1. Nb2SnB [P63/mmc]: r2SCAN+rVV10 formation energy -0.50 eV atom⁻¹
2. TlIn5S6 [P21/m]: r2SCAN+rVV10 volume per atom 25.1 Å3/atom
3. TiWRe [Cmcm]: r²SCAN volume per atom 15.4 Å3/atom
4. Fe11O12 [P-1]: r2SCAN+U, with HSE06's ε∞ low-frequency dielectric constant 17.7
5. Zr8O3N4 [R-3m]: phonons alone in r2SCAN, at 300 K r2SCAN electron mean free path at 300 K 2.4 nm
6. NaTi2N3 [I4/mmm]: r²SCAN magnetic moment per atom 0.00 Bohr magnetons per atom
7. Ba3W2O9 [R-3c]: r²SCAN mass per unit volume 7.35 g/cm³, energy relative to competing phases -2 meV/atom, cohesive energy (E_coh) 6.30 eV atom⁻¹
8. Ba3ZnTiWO9 [P63mc]: r2SCANh low-frequency dielectric constant 23.7
9. CsAlS2 [C2/c]: r2SCAN+rVV10 formation energy -1.56 eV atom⁻¹
10. PbZrO4 [P2/c], temperature: 900, bands: hse06, carriers: electrons, doping: 19: strained cells' levels (r2SCAN, without spin-orbit coupling) deformation potential Ξ of the conduction band 5.0 eV
11. Rb2CuTaTe4 [Fddd], temperature: 600, bands: hse06, carriers: electrons, doping: 19: AMSET without the carriers' screening of phonons (r2SCAN's bands fitted to HSE06's, with spin-orbit coupling) Seebeck coefficient calculated with AMSET at 600 K and an electron concentration of 10¹⁹ cm⁻³ -503 μV/K, peak n-type thermoelectric power factor S²σ at 600 K from AMSET 2.7 μW/(cm K²), AMSET power factor at 600 K and optimal electron doping along the most favourable axis 6.5 μW/(cm K²), best-to-worst-axis S²σ ratio at 600 K from AMSET, at the electron concentration that maximizes the best-axis S²σ 10.7, maximum figure of merit zT under electron doping at 600 K using an assumed lattice thermal conductivity 0.16
12. Nb2Fe3Ir [P63/mmc]: r²SCAN site magnetic moment (max.) 2.71 μB, magnetisation μ_0M 0.00 T, unsigned degree of spin polarisation at E_F 0.00 %, lowest energy among non-FM spin configurations, referenced to FM -64 meV per magnetic atom